## orthorhombic Ir8Y3B6 (Fmmm)
DFT (r2SCAN) results
remark: metallic, and in good metals electrons carry most of the heat
B/G: 1.87
longitudinal wave velocity: 5.53 km/s
transverse speed of sound: 3.09 km/s
Debye sound velocity vD: 3.44 km/s
θ_Debye: 429 K
lower limit of lattice thermal conductivity: 1.1 W/(m·K)

## rhombohedral Sb3AsTe3 (R-3m)
r²SCAN+rVV10 results
remark: metallic, and in good metals electrons carry most of the heat
B/G: 1.64
longitudinal wave velocity: 3.20 km/s
transverse speed of sound: 1.86 km/s
Debye sound velocity vD: 2.06 km/s
θ_Debye: 196 K
lower limit of lattice thermal conductivity: 0.39 W/(m·K)

## orthorhombic Sn4Ni (Ccce)
DFT (r2SCAN) results
remark: metallic, and in good metals electrons carry most of the heat
B/G: 2.22
longitudinal wave velocity: 3.53 km/s
transverse speed of sound: 1.88 km/s
Debye sound velocity vD: 2.10 km/s
θ_Debye: 220 K
lower limit of lattice thermal conductivity: 0.50 W/(m·K)

## SrNi2GeN (Cmcm)
DFT (r2SCAN) results
remark: metallic, and in good metals electrons carry most of the heat
B/G: 1.86
longitudinal wave velocity: 5.40 km/s
transverse speed of sound: 3.02 km/s
Debye sound velocity vD: 3.36 km/s
θ_Debye: 409 K
lower limit of lattice thermal conductivity: 1.1 W/(m·K)

## tetragonal TiSiS (P4/nmm)
DFT (r2SCAN) results
remark: metallic, and in good metals electrons carry most of the heat
B/G: 1.39
longitudinal wave velocity: 8.18 km/s
transverse speed of sound: 4.96 km/s
Debye sound velocity vD: 5.48 km/s
θ_Debye: 663 K
lower limit of lattice thermal conductivity: 1.7 W/(m·K)

## cubic SnCuPdMg (F-43m)
DFT (r2SCAN) results
remark: metallic, and in good metals electrons carry most of the heat
B/G: 3.27
longitudinal wave velocity: 4.40 km/s
transverse speed of sound: 2.05 km/s
Debye sound velocity vD: 2.31 km/s
θ_Debye: 271 K
lower limit of lattice thermal conductivity: 0.74 W/(m·K)

## tetragonal distrontium stannate (Sr2SnO4) (P42/ncm)
DFT (r2SCAN) results
B/G: 2.16
longitudinal wave velocity: 5.90 km/s
transverse speed of sound: 3.16 km/s
Debye sound velocity vD: 3.52 km/s
θ_Debye: 427 K
lower limit of lattice thermal conductivity: 1.1 W/(m·K)

## orthorhombic ordered Ba1.5Ca0.5Si (Ibam)
DFT (r2SCAN) results
B/G: 1.65
longitudinal wave velocity: 3.25 km/s
transverse speed of sound: 1.88 km/s
Debye sound velocity vD: 2.09 km/s
θ_Debye: 186 K
lower limit of lattice thermal conductivity: 0.35 W/(m·K)

## SrPd2Bi (Pmmn)
r²SCAN+rVV10 results
remark: metallic, and in good metals electrons carry most of the heat
B/G: 2.83
longitudinal wave velocity: 2.86 km/s
transverse speed of sound: 1.40 km/s
Debye sound velocity vD: 1.57 km/s
θ_Debye: 162 K
lower limit of lattice thermal conductivity: 0.38 W/(m·K)

## monoclinic C2H4Ba2F2O6S2 (P21/c)
r²SCAN+rVV10 results
B/G: 2.38
longitudinal wave velocity: 4.34 km/s
transverse speed of sound: 2.25 km/s
Debye sound velocity vD: 2.52 km/s
θ_Debye: 320 K
lower limit of lattice thermal conductivity: 0.90 W/(m·K)

## orthorhombic Co3Fe (Immm)
DFT (r2SCAN) results
remark: metallic, and in good metals electrons carry most of the heat
B/G: 1.82
longitudinal wave velocity: 6.37 km/s
transverse speed of sound: 3.59 km/s
Debye sound velocity vD: 3.99 km/s
θ_Debye: 531 K
lower limit of lattice thermal conductivity: 1.5 W/(m·K)

## orthorhombic SnMgBa2S5 (Cmc21)
r²SCAN+rVV10 results
B/G: 2.02
longitudinal wave velocity: 4.11 km/s
transverse speed of sound: 2.24 km/s
Debye sound velocity vD: 2.50 km/s
θ_Debye: 252 K
lower limit of lattice thermal conductivity: 0.55 W/(m·K)

## tetragonal AlRh9V2 (P4/mmm)
DFT (r2SCAN) results
remark: metallic, and in good metals electrons carry most of the heat
B/G: 1.84
longitudinal wave velocity: 6.47 km/s
transverse speed of sound: 3.63 km/s
Debye sound velocity vD: 4.04 km/s
θ_Debye: 505 K
lower limit of lattice thermal conductivity: 1.3 W/(m·K)

## tetragonal Pt4YCaSi4 (P4mm)
DFT (r2SCAN) results
remark: metallic, and in good metals electrons carry most of the heat
B/G: 4.31
longitudinal wave velocity: 4.50 km/s
transverse speed of sound: 1.89 km/s
Debye sound velocity vD: 2.14 km/s
θ_Debye: 246 K
lower limit of lattice thermal conductivity: 0.69 W/(m·K)

## monoclinic Zr2Rb3P5S18 (Cc)
r²SCAN+rVV10 results
B/G: 2.73
longitudinal wave velocity: 2.99 km/s
transverse speed of sound: 1.48 km/s
Debye sound velocity vD: 1.66 km/s
θ_Debye: 165 K
lower limit of lattice thermal conductivity: 0.37 W/(m·K)

## rhombohedral In4AuNi2 (R-3m)
DFT (r2SCAN) results
remark: metallic, and in good metals electrons carry most of the heat
B/G: 3.31
longitudinal wave velocity: 3.73 km/s
transverse speed of sound: 1.73 km/s
Debye sound velocity vD: 1.95 km/s
θ_Debye: 215 K
lower limit of lattice thermal conductivity: 0.55 W/(m·K)

## tetragonal NpP4S12 (I41/a)
DFT (r2SCAN) results
B/G: 3.51
longitudinal wave velocity: 3.26 km/s
transverse speed of sound: 1.48 km/s
Debye sound velocity vD: 1.67 km/s
θ_Debye: 170 K
lower limit of lattice thermal conductivity: 0.40 W/(m·K)

## monoclinic TbKP4O12 (P21)
DFT (r2SCAN) results
B/G: 1.37
longitudinal wave velocity: 5.53 km/s
transverse speed of sound: 3.36 km/s
Debye sound velocity vD: 3.71 km/s
θ_Debye: 468 K
lower limit of lattice thermal conductivity: 1.2 W/(m·K)

## orthorhombic SnZnBaSb2 (Cmc21)
r²SCAN+rVV10 results
remark: metallic, and in good metals electrons carry most of the heat
B/G: 1.72
longitudinal wave velocity: 3.29 km/s
transverse speed of sound: 1.89 km/s
Debye sound velocity vD: 2.10 km/s
θ_Debye: 198 K
lower limit of lattice thermal conductivity: 0.40 W/(m·K)

## tetragonal Ag4HfY (P4/mmm)
DFT (r2SCAN) results
remark: metallic, and in good metals electrons carry most of the heat
B/G: 2.84
longitudinal wave velocity: 3.95 km/s
transverse speed of sound: 1.93 km/s
Debye sound velocity vD: 2.17 km/s
θ_Debye: 239 K
lower limit of lattice thermal conductivity: 0.60 W/(m·K)

## rhombohedral K3PO3S (R3c)
DFT (r2SCAN) results
B/G: 2.00
longitudinal wave velocity: 4.69 km/s
transverse speed of sound: 2.57 km/s
Debye sound velocity vD: 2.87 km/s
θ_Debye: 313 K
lower limit of lattice thermal conductivity: 0.73 W/(m·K)

## orthorhombic GeAsTe (Pnna)
r²SCAN+rVV10 results
B/G: 1.70
longitudinal wave velocity: 2.75 km/s
transverse speed of sound: 1.58 km/s
Debye sound velocity vD: 1.75 km/s
θ_Debye: 169 K
lower limit of lattice thermal conductivity: 0.34 W/(m·K)

## orthorhombic Mn3As2 (Cmc21)
DFT (r2SCAN) results
remark: metallic, and in good metals electrons carry most of the heat
B/G: 1.84
longitudinal wave velocity: 4.13 km/s
transverse speed of sound: 2.32 km/s
Debye sound velocity vD: 2.58 km/s
θ_Debye: 297 K
lower limit of lattice thermal conductivity: 0.73 W/(m·K)

## tetragonal Co8YCa3P8 (P4/mmm)
DFT (r2SCAN) results
remark: metallic, and in good metals electrons carry most of the heat
B/G: 1.19
longitudinal wave velocity: 6.58 km/s
transverse speed of sound: 4.14 km/s
Debye sound velocity vD: 4.56 km/s
θ_Debye: 564 K
lower limit of lattice thermal conductivity: 1.4 W/(m·K)

## Cs2Ca2P6O18·2H2O (P21/c)
DFT (r2SCAN) results
B/G: 2.06
longitudinal wave velocity: 4.29 km/s
transverse speed of sound: 2.33 km/s
Debye sound velocity vD: 2.60 km/s
θ_Debye: 317 K
lower limit of lattice thermal conductivity: 0.84 W/(m·K)

## trigonal arsenic monoselenide (AsSe) (P-3m1)
r²SCAN+rVV10 results
B/G: 1.58
longitudinal wave velocity: 3.64 km/s
transverse speed of sound: 2.13 km/s
Debye sound velocity vD: 2.36 km/s
θ_Debye: 248 K
lower limit of lattice thermal conductivity: 0.54 W/(m·K)

## hexagonal In6Au4Rb (P-6m2)
DFT (r2SCAN) results
remark: metallic, and in good metals electrons carry most of the heat
B/G: 2.73
longitudinal wave velocity: 3.08 km/s
transverse speed of sound: 1.53 km/s
Debye sound velocity vD: 1.71 km/s
θ_Debye: 178 K
lower limit of lattice thermal conductivity: 0.41 W/(m·K)

## CaZr2Rh3 (P4/mmm)
DFT (r2SCAN) results
remark: metallic, and in good metals electrons carry most of the heat
B/G: 2.65
longitudinal wave velocity: 4.68 km/s
transverse speed of sound: 2.34 km/s
Debye sound velocity vD: 2.63 km/s
θ_Debye: 295 K
lower limit of lattice thermal conductivity: 0.74 W/(m·K)

## Pd6GaSb (P4/mmm)
DFT (r2SCAN) results
remark: metallic, and in good metals electrons carry most of the heat
B/G: 3.03
longitudinal wave velocity: 4.69 km/s
transverse speed of sound: 2.25 km/s
Debye sound velocity vD: 2.53 km/s
θ_Debye: 302 K
lower limit of lattice thermal conductivity: 0.83 W/(m·K)

## Y2ScIn3Te6 (C2/m)
r²SCAN+rVV10 results
B/G: 1.51
longitudinal wave velocity: 3.35 km/s
transverse speed of sound: 1.98 km/s
Debye sound velocity vD: 2.20 km/s
θ_Debye: 206 K
lower limit of lattice thermal conductivity: 0.40 W/(m·K)

## orthorhombic Pt2NbTi (Cmmm)
DFT (r2SCAN) results
remark: metallic, and in good metals electrons carry most of the heat
B/G: 2.10
longitudinal wave velocity: 5.15 km/s
transverse speed of sound: 2.78 km/s
Debye sound velocity vD: 3.10 km/s
θ_Debye: 368 K
lower limit of lattice thermal conductivity: 0.95 W/(m·K)

## hexagonal CuMg2Ca2P3 (P63/mmc)
DFT (r2SCAN) results
B/G: 1.37
longitudinal wave velocity: 6.74 km/s
transverse speed of sound: 4.10 km/s
Debye sound velocity vD: 4.53 km/s
θ_Debye: 495 K
lower limit of lattice thermal conductivity: 1.1 W/(m·K)